First-principles data

[DD-RSH-CAM] Dy2O3 (Ia-3), La on Dy's site, on the 8a site with 6 O neighbours at a mean 2.28 Å (remark: this charge state isn't settled): off-centre displacement of the La atom at charge +2 = 0.08 Å